First-principles data

| Formula | Space group | Case | Method | Remark | Result |
|---|---|---|---|---|---|
| Zn4Ag3CuLi | Imm2 | - | DFT-PBEsol | - | electronic density of states near the Fermi level (within about 0.2 eV) 0.268 states/eV per atom |
| ZnCuPtSc | F-43m | - | DFT-HSE06 | - | electronic density of states near the Fermi level (within about 0.2 eV) 0.390 states/eV per atom; average band velocity magnitude at EF 8.283 10⁵ m/s |
| Sc4AuAg2Cd | R-3m | +3% uniaxial strain along [0001] | DFT-HSE06 | - | electronic density of states near the Fermi level (within about 0.2 eV) 0.551 states/eV per atom |
| Al2Co2Ti | R3m | - | DFT-PBEsol | - | electronic density of states near the Fermi level (within about 0.2 eV) 0.952 states/eV per atom; spin polarization ratio near the Fermi energy -21.44 %; largest single-site spin moment (m_max) 0.690 μ_B |
| CaLi2AsP | I4mm | - | DFT-PBEsol | - | electronic density of states near the Fermi level (within about 0.2 eV) 0.174 states/eV per atom |
| Cu3CS4 | I-42m | -0.5% [001] uniaxial strain | HISS | doubtful: the average over energy may be far from the value at the Fermi level itself, and can even change the other way | electronic density of states near the Fermi level (within about 0.2 eV) 0.532 states/eV per atom |
| AlPd3 | Fm-3m | - | DFT-r2SCAN | - | electronic density of states near the Fermi level (within about 0.2 eV) 0.362 states/eV per atom; average band velocity magnitude at EF 6.670 10⁵ m/s |
| NbNi3 | P63/mmc | - | WC | - | electronic density of states near the Fermi level (within about 0.2 eV) 0.577 states/eV per atom |
| B19 PtTi | Pmma | +3% [010] uniaxial strain | DFT-PBEsol | - | electronic density of states near the Fermi level (within about 0.2 eV) 1.153 states/eV per atom; average band velocity magnitude at EF 2.851 10⁵ m/s; E_strain 12.97 meV/atom; longitudinal stress in uniaxial tension (+) or compression (−) 8.498 GPa |
| ordered NbSSe0.5Te0.5 | Pm | - | rVV10 | - | electronic density of states near the Fermi level (within about 0.2 eV) 0.813 states/eV per atom |
| PbLa4AsTe2 | P2/m | - | mBEEF | - | electronic density of states near the Fermi level (within about 0.2 eV) 0.367 states/eV per atom |
| AgNiCo3Nb | R3m | - | DFT (LDA) | - | electronic density of states near the Fermi level (within about 0.2 eV) 1.186 states/eV per atom; spin polarization ratio near the Fermi energy -45.46 %; largest single-site spin moment (m_max) 0.840 μ_B |
| YSc2Ge4 | Immm | - | OFR2 | - | electronic density of states near the Fermi level (within about 0.2 eV) 0.349 states/eV per atom |
| TiTaN | P4/nmm | - | HSE12 | - | electronic density of states near the Fermi level (within about 0.2 eV) 0.358 states/eV per atom |
| PbGe3C2 | P3m1 | - | DFT-PBEsol | doubtful | electronic density of states near the Fermi level (within about 0.2 eV) 0.148 states/eV per atom |
| ordered FeNi2Se0.5S1.5 | Cm | - | DFT-r2SCAN | - | electronic density of states near the Fermi level (within about 0.2 eV) 0.542 states/eV per atom |